DFT results

When a neutral Ni vacancy (site 2 of 4) in Ni7Sn4 (P-6m2) (33-atom cell) is calculated with r2SCAN meta-GGA, the density of states within about 0.4 eV of the Fermi level is 0.583 states/eV per atom.
When C substituting for N (next to 6 Nb) in TaNb3N4 (P-6m2) (1 in 16) is calculated with vdW-DF-cx (remark: doubtful: it includes the strain energy of another functional's geometry), the substitution energy is 2.34 eV.